First-principles data

PBEsol predicts that EuGe2 (P-3m1) has a ΔHf of -0.62 eV per atom. PET-MAD-S 1.6 (machine-learned potential) gives ZnSe (P4/nmm, no. 129) (remark: doubtful: it includes the strain energy of another functional's geometry) a ΔHf of -0.68 eV per atom. When ZnSe (F-43m) is measured, the formation enthalpy is -163 kJ/mol (298 K). PBE+D3(BJ) gives ReMoSe4 (P21/m) a ΔHf of -0.43 eV per atom. WC predicts that Ba2ZrSnO6 (Fm-3m, no. 225) has a ΔHf of -2.94 eV per atom.